Calculated properties

Within r²SCAN, Ba2MgAu4In3 in P-4m2 is found to have a mean Bader charge on barium atoms of 1.32 e, a mean Bader charge on magnesium atoms of 1.44 e, a mean Bader charge on gold atoms of -1.28 e and a mean Bader charge on indium atoms of 0.35 e.